DFT results

[LAK on r2SCAN geometries] amorphous InGaZnO4, O atom (bonded to 2 In and 1 Ga; 3.14 Å from the defect) at an O vacancy holding two H (charge 0; as two H on metals; the missing O was bonded to 1 In, 1 Ga and 1 Zn; nearest metals Ga at 1.9 Å, Zn at 2.3 Å, In at 2.5 Å, Ga at 2.8 Å and Ga at 3.1 Å) (remark: such values missed their lab check; a learned potential made the glass; includes a lasting rearrangement of the glass): quadrupole coupling C_Q of ¹⁷O = 5.39 MHz